{"formula": "Cu2InAlO4", "sg": "P-3m1", "xc": "DFT-PBE", "computed band-gap energy [eV]": 0.60}
{"formula": "B2PN", "case": "sheet, -0.8% uniaxial strain along a shortest lattice vector", "xc": "GFN1-xTB (tight binding)", "directional harmonic mean hole mass ⟨1/mh*⟩⁻¹ [m_e]": 0.336, "strain energy per atom [meV atom⁻¹]": 1.233, "uniaxial stress as force per unit width (positive for tension) [N/m]": -1.346}
{"formula": "GaAl2P2Sb", "sg": "P3m1", "xc": "DFT-PBE", "Voigt–Reuss–Hill shear modulus [GPa]": 38.22, "E_VRH [GPa]": 95.54, "single-crystal elastic constant C11 [GPa]": 117.4, "single-crystal elastic constant C12 [GPa]": 39.37, "single-crystal elastic constant C13 [GPa]": 30.57, "single-crystal elastic constant C33 [GPa]": 137.0}
{"formula": "SnSi2O6", "sg": "C222", "case": "+3% (001) biaxial strain", "xc": "PET-OMat-S (machine-learned potential)", "strain energy per atom [meV atom⁻¹]": 8.269, "direction-averaged in-plane stress σip (positive for tension) [GPa]": 2.651}